Calculations on the (102) facet of Ba<sub>10</sub>Au<sub>3</sub>I<sub>17</sub> in P2<sub>1</sub>/m, monoclinic with r2SCAN+rVV10 yield a surface energy σ of 0.34 J/m².
With r2SCAN meta-GGA, we obtain for the (100) facet of Co<sub>4</sub>Sc<sub>3</sub>Cr<sub>2</sub>V<sub>3</sub>O<sub>16</sub> in P2<sub>1</sub>, monoclinic a surface energy σ of 1.31 J/m².